Within r2SCAN meta-GGA, Ba3As2S8 (P-3m1) (+1.5% biaxial strain in the (0001) plane) is found to have a volume per atom of 27.7 A^3/atom.